First-principles data

CrRbSe2 (space group No. 166), in the unit cell of CsCrSe2; PBEsol+SOC; largest on-site spin moment 3.026 μB; largest absolute orbital contribution to an atom's magnetic moment 0.002 μB
Ca2RuSbO6 (space group C2/m), on the lattice of Ca2RuBiO6; DFT-HSE06; largest on-site spin moment 0.865 μB